{"compound": "orthorhombic NaB13C2", "space_group": "No. 74", "method": "DFT (r2SCAN)", "theoretical density [g/cc]": 2.50, "E_hull (compound itself excluded from the hull) [meV/atom]": -55, "cohesive energy per atom [eV/atom]": 6.24}
{"compound": "rhombohedral Sr3(BO3)2", "space_group": "No. 167", "method": "DFT (r2SCAN)", "theoretical density [g/cc]": 4.26, "E_hull (compound itself excluded from the hull) [meV/atom]": -80, "cohesive energy per atom [eV/atom]": 6.24}
{"compound": "tetragonal sodium iridium silicide (Na3Ir4Si4)", "space_group": "No. 139", "method": "DFT (r2SCAN)", "theoretical density [g/cc]": 8.13, "cohesive energy per atom [eV/atom]": 5.20, "electronic density of states at the Fermi level N(EF) [per eV per atom]": 0.217}
{"compound": "orthorhombic barium magnesium cadmium telluride (BaMgCdTe3)", "space_group": "No. 63", "method": "DFT (r2SCAN)", "theoretical density [g/cc]": 5.53, "E_hull (compound itself excluded from the hull) [meV/atom]": 81, "cohesive energy per atom [eV/atom]": 3.11}
{"compound": "tetragonal zirconium chromium silicide (ZrCrSi)", "space_group": "No. 129", "method": "DFT (r2SCAN)", "theoretical density [g/cc]": 5.72, "E_hull (compound itself excluded from the hull) [meV/atom]": -4, "cohesive energy per atom [eV/atom]": 5.27, "electronic density of states at the Fermi level N(EF) [per eV per atom]": 0.38}
{"compound": "monoclinic BiGaHf2Ti4O16", "space_group": "No. 3", "method": "r²SCAN+rVV10", "theoretical density [g/cc]": 6.89, "E_hull (compound itself excluded from the hull) [meV/atom]": 33, "cohesive energy per atom [eV/atom]": 6.51}
{"compound": "tetragonal lutetium zirconium carbide (Lu6Zr21C26)", "space_group": "No. 107", "method": "DFT (r2SCAN)", "theoretical density [g/cc]": 7.56, "E_hull (compound itself excluded from the hull) [meV/atom]": 28, "cohesive energy per atom [eV/atom]": 7.35, "electronic density of states at the Fermi level N(EF) [per eV per atom]": 0.23}
{"compound": "rhombohedral Na2Sr3NdCuZn4Si5", "space_group": "No. 160", "method": "r²SCAN+rVV10", "theoretical density [g/cc]": 4.32, "E_hull (compound itself excluded from the hull) [meV/atom]": 48, "electronic density of states at the Fermi level N(EF) [per eV per atom]": 0.21}
{"compound": "trigonal gadolinium oxide (GdO)", "space_group": "No. 164", "method": "r²SCAN+rVV10", "theoretical density [g/cc]": 8.20, "E_hull (compound itself excluded from the hull) [meV/atom]": 39, "cohesive energy per atom [eV/atom]": 6.67, "electronic density of states at the Fermi level N(EF) [per eV per atom]": 0.13}
{"compound": "Pd2Cu", "space_group": "P-3m1", "method": "DFT (r2SCAN)", "theoretical density [g/cc]": 11.00, "E_hull (compound itself excluded from the hull) [meV/atom]": 24, "cohesive energy per atom [eV/atom]": 4.09, "electronic density of states at the Fermi level N(EF) [per eV per atom]": 1.09}
{"compound": "Ni4SnGe", "space_group": "Pmn21", "method": "DFT (r2SCAN)", "theoretical density [g/cc]": 9.33, "cohesive energy per atom [eV/atom]": 4.44, "electronic density of states at the Fermi level N(EF) [per eV per atom]": 0.523}
{"compound": "tetragonal cesium nickel copper telluride (CsNi8Cu12Te4)", "space_group": "No. 123", "method": "r²SCAN+rVV10", "theoretical density [g/cc]": 7.42, "E_hull (compound itself excluded from the hull) [meV/atom]": 44, "cohesive energy per atom [eV/atom]": 4.08, "electronic density of states at the Fermi level N(EF) [per eV per atom]": 0.38}
{"compound": "NiW2O6", "space_group": "P42/mnm", "method": "DFT (r2SCAN)", "theoretical density [g/cc]": 9.03, "E_hull (compound itself excluded from the hull) [meV/atom]": 53, "cohesive energy per atom [eV/atom]": 6.20}
{"compound": "rhombohedral rubidium tin oxide (Rb2Sn2O3)", "space_group": "No. 166", "method": "r²SCAN+rVV10", "theoretical density [g/cc]": 4.79, "E_hull (compound itself excluded from the hull) [meV/atom]": -53, "cohesive energy per atom [eV/atom]": 4.07}
{"compound": "rhombohedral Sr6PbGeO2", "space_group": "No. 155", "method": "DFT (r2SCAN)", "theoretical density [g/cc]": 5.22, "E_hull (compound itself excluded from the hull) [meV/atom]": 10, "cohesive energy per atom [eV/atom]": 3.93}
{"compound": "monoclinic aluminum tungsten oxide (AlWO4)", "space_group": "No. 12", "method": "DFT (r2SCAN)", "theoretical density [g/cc]": 7.69, "E_hull (compound itself excluded from the hull) [meV/atom]": -17, "cohesive energy per atom [eV/atom]": 6.52, "expt.": "density 7.69 g/cm³ (single crystal)"}
{"compound": "tetragonal magnesium rhodium copper antimonide (Mg2RhCuSb2)", "space_group": "No. 122", "method": "r²SCAN+rVV10", "theoretical density [g/cc]": 6.48, "E_hull (compound itself excluded from the hull) [meV/atom]": 6, "cohesive energy per atom [eV/atom]": 3.64, "electronic density of states at the Fermi level N(EF) [per eV per atom]": 0.39}
{"compound": "orthorhombic copper nickel molybdenum oxide (Cu2Ni2Mo3O12)", "space_group": "No. 62", "method": "DFT (r2SCAN)", "theoretical density [g/cc]": 5.15, "E_hull (compound itself excluded from the hull) [meV/atom]": 15, "cohesive energy per atom [eV/atom]": 5.25}
{"compound": "orthorhombic actinium tantalum oxide (Ac3TaO7)", "space_group": "No. 63", "method": "r²SCAN+rVV10", "theoretical density [g/cc]": 8.98, "E_hull (compound itself excluded from the hull) [meV/atom]": 20, "cohesive energy per atom [eV/atom]": 7.25}
{"compound": "Sc5GeTe4", "space_group": "I4/m", "method": "r²SCAN+rVV10", "theoretical density [g/cc]": 5.50, "E_hull (compound itself excluded from the hull) [meV/atom]": 24, "cohesive energy per atom [eV/atom]": 4.81, "electronic density of states at the Fermi level N(EF) [per eV per atom]": 0.61}
{"compound": "tetragonal Ti-Os compound Ti2Os", "space_group": "No. 139", "method": "DFT (r2SCAN)", "theoretical density [g/cc]": 10.33, "E_hull (compound itself excluded from the hull) [meV/atom]": 44, "cohesive energy per atom [eV/atom]": 6.36, "electronic density of states at the Fermi level N(EF) [per eV per atom]": 1.04}
{"compound": "monoclinic calcium magnesium platinum fluoride (Ca7Mg16PtF48)", "space_group": "No. 8", "method": "r²SCAN0", "theoretical density [g/cc]": 3.17}
{"compound": "trigonal cesium gallium thorium telluride (CsGa3Th3Te3)", "space_group": "No. 162", "method": "r²SCAN+rVV10", "theoretical density [g/cc]": 7.09, "E_hull (compound itself excluded from the hull) [meV/atom]": 14, "cohesive energy per atom [eV/atom]": 4.76, "electronic density of states at the Fermi level N(EF) [per eV per atom]": 0.21}
{"compound": "rhombohedral Zr-Be compound Zr2Be17", "space_group": "No. 166", "method": "DFT (r2SCAN)", "theoretical density [g/cc]": 3.12, "cohesive energy per atom [eV/atom]": 4.25, "electronic density of states at the Fermi level N(EF) [per eV per atom]": 0.163, "expt.": "density 3.15 g/cm³ (powder, pycnometry)"}